[r²SCAN+rVV10] polar orthorhombic (Pca21) ZrO₂, (011) film at +2% in-plane biaxial strain, single-domain switching, polar and nonpolar (spacer) layers trading places: volume per cation site (at the transition state) = 34.82 Å³, computed band gap (at the transition state) = 4.73 eV
[r²SCAN molecular dynamics] structurally rearranged model of a-Si₃N₄ with F and NH species, one impact of a neutral 25 eV He atom, normal incidence at 0 K, aimed 0.1 Å off the highest Si, the path missing an F 0.6 Å above the top by 0.69 Å and an Si 0.8 Å below the top by 0.10 Å, z measured downward from the host's highest atom, negative above it (remark: one trajectory, not a mean; a learned potential made the glass): kinetic energy of the slab (at 0.4 fs) = 0.00 eV, kinetic energy of the slab (at 2.2 fs) = 0.00 eV, kinetic energy of the slab (at 4.1 fs) = 0.00 eV, kinetic energy of the slab (at 6.1 fs) = 0.27 eV, kinetic energy of the slab (at 7.1 fs) = 1.11 eV, kinetic energy of the slab (at 8.7 fs) = 3.48 eV
[HSE06 on r²SCAN geometries] amorphous ZrSiO₄ with one added Co atom, charge state 0, averaged over the lowest-energy site in each cell (remark: not checked against measurements; a learned potential made the glass; charge or spin leaves the guest in some cells): solution energy (against a free Co atom) = -1.49 eV
[DFT (r2SCAN)] amorphous In-Ga-Zn oxide (In:Ga:Zn = 2:3:1), O atom (bonded to 2 Ga and 1 Zn; to 2 Ga without the defect; 2.48 Å from the defect) at an O vacancy with one H 4.2 Å away (charge -1; as H on metal; the missing O was bonded to 2 In and 2 Ga; the metals nearest to the vacant site are In at 1.6 Å, Zn at 1.8 Å, Ga at 1.9 Å, Ga at 3.1 Å and Ga at 3.6 Å) (remark: such values missed their lab check; a learned potential made the glass; it may ionize in a larger cell; metals trap two of the electrons, and in HSE06 such forms are almost never as stable as charge +1): quadrupole coupling C_Q of ¹⁷O = 5.04 MHz, field-gradient asymmetry η = 0.63